DD-r2SCAN run on germanium (Ge), Co_Ge, net magnetization 2 μB (q = -1), 3 μB (q = -2) (remark: depends on the cell's size; this level is far from its measurements; such barriers missed their lab check, and real ones can be far lower) finished: classical capture barrier from the configuration-coordinate curves (electron capture at charge -1) = 0.52 eV, Marcus capture barrier (electron capture at charge -1) = 0.95 eV, Marcus capture barrier (hole capture at charge -2) = 0.79 eV
ωB97X-D3(BJ) run on gaseous RuO3⁺, doublet, cation of: ruthenium trioxide finished: Hirshfeld charge on the Ru atom = 1.24 e, Hirshfeld charge on each O atom = -0.08 e, Hirshfeld spin population on the Ru atom = 0.61, Hirshfeld spin population on each O atom = 0.13
PBEsol on HSE06 geometries run on SiO2 on (1-100)-oriented GaN, model's 2 N atoms bonded to three Ga and one H in the GaN in a stack (remark: atoms' shifts narrowly missed their lab check; one small model of the interface) finished: mean initial-state N 1s binding-energy shift (relative to the mean line inside the GaN) = 0.31 eV, lowest initial-state N 1s binding-energy shift (relative to the mean line inside the GaN) = 0.29 eV, highest initial-state N 1s binding-energy shift (relative to the mean line inside the GaN) = 0.33 eV
optB88-vdW//rev-vdW-DF2 run on adlayer of chd on Ru(10-15), 1.35 nm² cell, chd: 1,3-cyclohexadiene (remark: not checked against measurements) finished: mean adsorption energy per adsorbate (negative if bound) (0.7 per nm²) = -2.96 eV, mean adsorption energy per adsorbate (negative if bound) (1.5 per nm²) = -2.77 eV, mean adsorption energy per adsorbate (negative if bound) (3.0 per nm²) = -2.44 eV
transition-state theory on r2SCAN+rVV10 run on clean Cu(111), reaction [C4H10N]* + Ru(EtCp)2 → EtCp* + [C4H10N]Ru(EtCp) (Ru(EtCp)2 = bis(ethylcyclopentadienyl)ruthenium) at a full inhibitor layer of butylamine (bound by BuNH2 → C4H10N* + ½ H2; 6.1 per nm²), less one molecule per cell,, surface cell area 1.48 nm², p = 10 Pa (remark: not checked against measurements; a higher saddle may lie on the way; an inhibitor lifts off the surface, over an unknown barrier; from a constrained structure, not a true saddle; includes a rearrangement of the surface; the reference layer relaxed to a lower form; the top may be a constrained point on the way into the layer; with estimated vibrations) finished: log10 of the net rate per site in s⁻¹, ignoring competing reactions (150 °C) = -29.6, log10 of the net rate per site in s⁻¹, ignoring competing reactions (250 °C) = -23.2, log10 of the net rate per site in s⁻¹, ignoring competing reactions (350 °C) = -18.9
DFT-r2SCAN run on amorphous InGaZnO4, In atom (bonded to 5 O; 2.96 Å from the defect) at interstitial H (charge -1; as H on metal; nearest metals Zn at 1.7 Å, Zn at 1.7 Å, Ga at 2.2 Å, In at 2.8 Å and In at 3.0 Å) (remark: not checked against measurements; a learned potential made the glass; usually not the lowest form at this charge; without the cell's charged background, about 0.2 eV higher per unit of positive charge; with the core hole its sign may differ) finished: initial-state In 1s binding-energy shift (relative to its element's mean in the defect-free film) = -0.17 eV, initial-state In 1s binding-energy shift (relative to the same atom without the defect) = -0.24 eV
ωB97M-V/SMD//B3LYP-D4 with no outer waters run on aqueous conversion of [Fe(C2H7NO)(H2O)4]²⁺ (octahedral, quintet, ligand bound by 1 alcohol OH and 1 amine N, protonated at coordinated alcohol O) to [Fe(C2H7NO)(H2O)5]²⁺ (octahedral, quintet, ligand bound by 1 alcohol OH, protonated at coordinated alcohol O), balanced by liquid water; ligand, in any protonation state: ethanolamine (remark: not checked against measurements) finished: standard Gibbs energy change at 25 °C = 24.9 kJ/mol
r2SCAN+rVV10 run on a free-standing (111) film of 5 cation layers cut from monoclinic (P21/c) HfO2, with 1 × (O replaced by 2 F) on each face per 49 Å² cell (remark: not checked against measurements; the k-mesh can miss a band edge) finished: electron affinity (from the bulk band edge, mean of both faces) = 3.48 eV